According to HSE06+D3(BJ), the neutral bromine self-interstitial in ReCl2Br2 in No. 71 (30-atom cell) has a calculated widest DOS gap near the Fermi level EF of 1.249 eV, a calculated occupied-unoccupied gap of 1.249 eV, a net magnetic moment of the simulation cell (spin only) of 1 Bohr magnetons and a largest on-site spin moment of 1.367 Bohr magnetons.